Simulation summary

Calculations on hafnium substituting for aluminum (site 2 of 2) in Al2CaO4 (P21/m) (on 1 of 8 sublattice sites) with DFT-PBEsol yield a total spin moment per cell of 1 Bohr magnetons and a largest atomic spin magnetic moment of 0.106 Bohr magnetons.
Calculations on ReCaBa2O6 (I4/m) with hybrid DFT (HSE06) yield a theoretical electronic band gap of 0.0 eV.